DFT results

We ran SOGGA11 on AsS3F (Pc) (remark: doubtful) and found that its average electron effective mass is 1.29 m0.
When CdKRbO2 (I4mm) (biaxial ε∥ = +3%, (001) plane) is calculated with r²SCAN, the average electron effective mass is 0.69 m0.